Calculated properties

Task: estimate the r²SCAN+rVV10 shifted to the HSE06 gap result for 3R-ZrCl2 (space group R3m, no. 160).
Answer: calculated onset–gap separation (E_onset − E_gap) 0.65 eV and direct absorption edge (α = 10 μm⁻¹) 2.16 eV

Task: estimate the r²SCAN+rVV10 shifted to the HSE06 gap result for strontium arsenide (Sr3As2) (space group Pnma, no. 62).
Answer: calculated onset–gap separation (E_onset − E_gap) 0.16 eV, direct absorption edge (α = 10 μm⁻¹) 2.24 eV, direct-transition absorption coefficient α(589 nm) 7.4 per μm and theoretical maximum power conversion efficiency of a 0.5 μm thick solar cell from direct absorption 27.3 %

Q: What does r²SCAN shifted to the HSE06 gap give for BaCaGe (space group P4/nmm)?
A: The calculated onset–gap separation (E_onset − E_gap) is 0.01 eV, the direct absorption edge (α = 10 μm⁻¹) is 1.59 eV, the direct-transition absorption coefficient α(589 nm) is 37 per μm and the theoretical maximum power conversion efficiency of a 0.5 μm thick solar cell from direct absorption is 12.4 %.

Task: estimate the r²SCAN shifted to the HSE06 gap with spin–orbit coupling result for K2MgSnPo4 (space group I-42m, no. 121).
Answer: calculated onset–gap separation (E_onset − E_gap) 0.67 eV, direct absorption edge (α = 10 μm⁻¹) 1.64 eV, direct-transition absorption coefficient α(589 nm) 21 per μm and theoretical maximum power conversion efficiency of a 0.5 μm thick solar cell from direct absorption 11.8 %

Q: What does r²SCAN+rVV10 shifted to the HSE06 gap give for KCuP2Se5 (space group P21/c)?
A: The calculated onset–gap separation (E_onset − E_gap) is 0.05 eV, the direct absorption edge (α = 10 μm⁻¹) is 3.01 eV, the direct-transition absorption coefficient α(589 nm) is 0.00 per μm and the theoretical maximum power conversion efficiency of a 0.5 μm thick solar cell from direct absorption is 14.5 %.

Q: What does r²SCAN shifted to the HSE06 gap give for Zr2O3 (space group Pnma)?
A: The calculated onset–gap separation (E_onset − E_gap) is 0.61 eV, the direct absorption edge (α = 10 μm⁻¹) is 1.78 eV, the direct-transition absorption coefficient α(589 nm) is 41 per μm and the theoretical maximum power conversion efficiency of a 0.5 μm thick solar cell from direct absorption is 15.0 %.

Task: estimate the r²SCAN+rVV10 shifted to the HSE06 gap result for BiAs2S4 (space group P1, no. 1).
Answer: calculated onset–gap separation (E_onset − E_gap) 0.14 eV, direct absorption edge (α = 10 μm⁻¹) 2.30 eV, direct-transition absorption coefficient α(589 nm) 3.9 per μm and theoretical maximum power conversion efficiency of a 0.5 μm thick solar cell from direct absorption 21.1 %

Q: What does r²SCAN+rVV10 shifted to the HSE06 gap give for In3PTe3 (space group Pmn21, no. 31)?
A: The calculated onset–gap separation (E_onset − E_gap) is 0.77 eV, the direct absorption edge (α = 10 μm⁻¹) is 2.14 eV, the direct-transition absorption coefficient α(589 nm) is 9.2 per μm and the theoretical maximum power conversion efficiency of a 0.5 μm thick solar cell from direct absorption is 12.9 %.